DFT results

compound & case & theory & vibrational frequency of H in the fixed host (lower of two modes across the path) [cm⁻¹] & vibrational frequency of H in the fixed host (higher of two modes across the path) [cm⁻¹] \\
\hline
the transition state for diffusion of H into the Ru(10-10) surface & the most weakly bound atom of an adsorbed layer of 10.1 H atoms/nm² (7 per cell), with the others left on the surface, between its most stable site on the surface and that up to 2.15 Å deep & rev-vdW-DF2 & 1564 & 1677 \\